We ran r²SCAN on CaIrIn<sub>2</sub>Ga<sub>2</sub> in Pmma, #51 and found that its electrons per atom (filled shells, Ga 4s) is 1.1, its band centre from the Fermi level (filled shells, Ga 4s) is -6.55 eV, its electrons per atom (filled shells, Ga 4p) is 2.1 and its band centre from the Fermi level (filled shells, Ga 4p) is -3.74 eV.